Calculated properties

crystal & symmetry & theory & R(450 nm) [%] & R(550 nm) [%] & R(633 nm) [%] & R(650 nm) [%] \\
\hline
Ti3Nb3Si4 & #38 & r²SCAN & 47 & 48 & 52 & 53 \\
NdPdGe2 & #63 & r²SCAN & 49 & 52 & 53 & 53 \\
Pd3Pt2Zn2 & #12 & r²SCAN & 58 & 62 & 65 & 65 \\
Ti2IrIn & #123 & r²SCAN & 49 & 51 & 58 & 59 \\
TiTaMo & Cm & r²SCAN & 53 & 53 & 57 & 57 \\
Sr3RuC4 & #12 & r²SCAN & 33 & 41 & 37 & 38 \\
La2Pt4Al3Sn & P-4m2 & r²SCAN & 46 & 52 & 58 & 58 \\
ordered Hf0.5Ti0.5As & #160 & r²SCAN & 49 & 45 & 48 & 48 \\